r²SCAN+rVV10 run on free-standing Hf₀.₅Zr₀.₅O₂ slab (parent phase: tetragonal P42/nmc, orientation: (101), cation layers: 5), 2 NH-for-O substitution(s) per 45 Å² surface cell on each side, layer-by-layer Hf/Zr ordering, indices of the 3.6 × 3.6 × 5.2 Å bulk cell (remark: not checked against measurements; sensitive to the arrangement of H) finished: average bond length of NH bonded to 3 cations on the surface with the lower vacuum level = 2.33 Å, average Bader charge of NH bonded to 3 cations on the surface with the lower vacuum level = -1.24 e, mean d(M–O_3c) on the lower-E_vac face = 2.20 Å, average Bader charge of O bonded to 3 cations at the surface with the lower vacuum level = -1.35 e, mean d(M–O_4c) on the lower-E_vac face = 2.21 Å, average Bader charge of O bonded to 4 cations at the surface with the lower vacuum level = -1.34 e
DD-RSH-CAM run on tetragonal zirconia, nitrogen-on-oxygen substitution (remark: this charge state isn't settled) finished: N–O nearest-neighbour bond length for charge +1 = 1.45 Å, nitrogen displacement from the lattice site in the +1 charge state = 0.05 Å, N–Zr nearest-neighbour bond length for charge -1 = 2.05 Å, nitrogen displacement from the lattice site in the -1 charge state = 0.11 Å